{"compound": "Pa3Rh3Sb4", "space_group": "R3m", "method": "DFT-r2SCAN", "modulus of rigidity (G) [GPa]": 30, "elastic modulus [GPa]": 81}
{"compound": "RbBaSb", "space_group": "P6₃/mmc, no. 194", "method": "r2SCAN+rVV10", "modulus of rigidity (G) [GPa]": 16, "elastic modulus [GPa]": 40}